(101)-oriented K2MgCl4 surface [I4/mmm], top layer a half layer of Cl, then K; r2SCAN+rVV10; position of filled surface states above the valence band edge 0.12 eV; unoccupied surface-state position below the conduction band edge 0.10 eV; isotropic part of the surface stress tensor (positive for tension) 0.0 N/m
Zr(AsO4)F [C2/m], (010) surface, ending in O over ZrAsO2F; r²SCAN; position of filled surface states above the valence band edge 0.16 eV; unoccupied surface-state position below the conduction band edge 0.23 eV; isotropic part of the surface stress tensor (positive for tension) 0.2 N/m
pseudowollastonite-type SrGeO3 [C2/c]; r²SCAN; formation energy relative to the convex hull 0.0 meV/atom; cohesive energy of the solid 5.36 eV per atom; density 4.33 g/cc [observed: SrGeO3 (triclinic, P-1): density 4.47 g/cm³ (direct density measurement)]
ZnTaO3F [P-1], Li on Zn's site, in the growth that favours it most; r2SCAN with HSE06 band edges (remark: further charges may be stable); formation energy with the Fermi level at midgap 0.52 eV
(001)-oriented YCoGe surface [Pnma], top layer Y, then Ge; r²SCAN; displacement of surface yttrium atoms away from the middle of the slab -0.42 Å
(101)-oriented PrCuAl3 surface [I4mm], top layer Pr, then Al and Al; r²SCAN; vacuum work function 2.37 eV
(100)-oriented A15 Nb3Al surface, top layer a half layer of Nb, then Nb2Al; r²SCAN; isotropic part of the surface stress tensor (positive for tension) 1.9 N/m
pyrite-type NiS2; r²SCAN; formation energy relative to the convex hull 0.0 meV/atom; cohesive energy of the solid 3.95 eV per atom; density 4.42 g/cc [observed: density 4.45 g/cm³ (vaesite, calculated from X-ray cell)]